Calculated properties

- AlSc₅Sb₂ [#140]: r2SCAN average volume per atom 22 Å³/atom
- Al₅Fe [#51]: r2SCAN CIELAB lightness L* 83, a* value 1, CIE b* -4, metric chroma C*ab 4
- ScBiBr₆ [#5]: HSE06 theoretical minimum direct band gap 4.21 eV, theoretical Eg^SOC 3.11 eV, theoretical SOC-corrected minimum direct gap 3.18 eV
- CuMgSi₂P₄ [#82]: r2SCAN saturation magnetization 0.030 T, spin polarization at the Fermi level -5 %
- GaNi₂La₅ [#140]: r2SCAN interband contribution to ε2 at 3 eV 10, interband contribution to ε2 at 5 eV 4.8
- Pt₃Ba₄O₉ [#1]: HSE06 theoretical E_gap 3.3 eV
- Er₅Si₃C [#193]: r2SCAN plasma frequency 2.05 eV, vF,rms 2.22 ×10⁵ m/s, ρλ 28.8 ×10⁻¹⁶ Ω m², min. plasma freq. 1.30 eV, plasma frequency along the direction where it is highest 3.04 eV, resistivity–mean free path product along the best axis 14.8 ×10⁻¹⁶ Ω m²
- KFrBr₂ [#166]: r2SCAN+rVV10 mn* parallel to the (001) plane 0.36 mₑ, me*[001] 0.38 mₑ
- CaNi4Si2 [I4/mcm]: r2SCAN electronic density of states at the Fermi level N(EF) 0.44 per eV per atom
- Li2CaPbCl6 [R3]: r2SCAN shifted to the HSE06 gap + spin-orbit coupling absorption threshold for vertical transitions at α = 1 μm⁻¹ 4.50 eV, theoretical excess of the optical onset over the energy gap 0.00 eV, absorption threshold for vertical transitions at α = 10 μm⁻¹ 4.56 eV, α_direct at λ = 589 nm 0.00 per μm, maximum theoretical PV efficiency for a 0.5-micrometer-thick absorber (direct absorption only) 0.0 %
- C14H19N3 [P21]: r2SCAN+rVV10 shifted to the HSE06 gap refractive index at 589 nm in a direction 33° from the a axis 1.65, n (E ∥ b, λ = 589 nm) 1.75, refractive index (589 nm, 38° from c) 1.75
- Ni₃FeZr₂ [#166]: r2SCAN net magnetization 0.4 μ_B/atom